Simulation summary

Q: What does PBEsol give for MgO in F-43m?
A: The energy relative to wurtzite is 35.24 meV atom⁻¹.

Q: What does PBEsol give for GaAlB2N4 in Cm (-1.2% biaxial strain in the (001) plane) (remark: doubtful)?
A: The electron effective mass is 0.68 m₀.